First-principles data

[r²SCAN] In₄SrBa₂O₉ (R32) (remark: doubtful: the cell and its end members may not have kept one structure): energy of mixing from Ba3In4O9 and Sr3In4O9 in the R32 structure = 14.94 meV/atom
[SevenNet-l3i5 (machine-learned potential)] BaSr2In4O9 (R32) (remark: doubtful: the cell and its end members may not have kept one structure): energy of mixing from Ba3In4O9 and Sr3In4O9 in the R32 structure = -3.411 meV/atom